Simulation summary

[HSE06+D3(BJ)] aluminum sulfide (Al2S3) (C2/m), -2% biaxial strain in the (001) plane: lowest q = 0 optical phonon frequency ν_opt (minus sign if imaginary) = 45.90 cm-1
[DFT (LDA)] pilsenite (Bi4Te3), at 1.5 GPa: lowest q = 0 optical phonon frequency ν_opt (minus sign if imaginary) = 35.33 cm-1
[DFT (LDA)] Sc2ZrIn (P4/mmm), +1% biaxial strain in the (001) plane: lowest q = 0 optical phonon frequency ν_opt (minus sign if imaginary) = 109.3 cm-1
[DFT-PBEsol] Sn2SiC (P3m1): lowest q = 0 optical phonon frequency ν_opt (minus sign if imaginary) = -26.87 cm-1